Simulation summary

| Formula | Symmetry | Theory | Remark | Formation energy [eV per atom] |
|---|---|---|---|---|
| monoclinic MoWMg2O8 | C2, No. 5 | RPBE | doubtful: it includes the strain energy of another functional's geometry | -2.19 |
| Fe3Rh3SiGe2 | P-6 | SevenNet-l3i5 (machine-learned potential) | - | -0.35 |
| trigonal GaInSe2 | P3m1, No. 156 | vdW-DF-C09 | doubtful: it includes the strain energy of another functional's geometry | -0.53 |
| monoclinic Hg2Cd2MgS2Te3 | Cm, No. 8 | DFT (r2SCAN) | doubtful: it includes the strain energy of another functional's geometry | -0.57 |
| tetragonal NiPtGeSi | P4mm, No. 99 | DFT (PBEsol) | - | -0.43 |
| cubic Pb4SeS3 | Pm-3m, No. 221 | BLYP | - | -0.61 |
| normal spinel In2MgS4 | - | PET-OMAD-S (machine-learned potential) | - | -0.85 |
| trigonal Cd6Te5Se | P31m, No. 157 | SCAN | doubtful: it includes the strain energy of another functional's geometry | -0.50 |